Calculated properties

α-cristobalite SiO₂(101) surface with 4.9 single silanol groups/nm², reaction Al-O-H* + SiH(NMe2)3 → Al-O-SiH(NMe2)2* + HNMe2 (next cycle's ligand exchange; following O-H* + AlMe3 → O-AlMe2* + CH4 and then O-AlMe2* + H2O → O-AlMe(OH)* + CH4 and then O-AlMe(OH)* + H2O → O-Al(OH)2* + CH4; the grafted Al is bonded to one O and one OH of the surface), periodic cell with a 1.63 nm² cross section by r2SCAN+rVV10 (remark: the saddle covers only part of the step; the starting surface has a lower form; charges from the smooth valence density) -> Bader charge of the reacting Si atom at the transition state 3.00 e, Bader charge of the reacting N atom at the transition state -1.36 e